{"compound": "Mn2Pt2O7", "space_group": "Fd-3m", "method": "r2SCAN+U", "Mn 3d orbital occupancy per atom": 5.0, "occupied Mn 3d band centre relative to EF [eV]": -3.32, "Pt 5d orbital occupancy per atom": 7.5, "occupied Pt 5d band centre relative to EF [eV]": -3.99, "O 2p orbital occupancy per atom": 4.9, "occupied O 2p band centre relative to EF [eV]": -3.87}